DFT results

compound & symmetry & case & functional & result \\
\hline
HfZrCrMo3 & R3m & - & GGA-PBEsol & lowest zone-center optical phonon frequency (negative if imaginary) 137.4 1/cm \\
PbBiVO5 & P-1 & -1.5% uniaxial strain along [001], other dimensions held & GGA-PBEsol & lowest zone-center optical phonon frequency (negative if imaginary) 43.13 1/cm; mean clamped-ion dielectric constant 5.450; n_avg (long-wavelength limit, mean over directions) 2.335 \\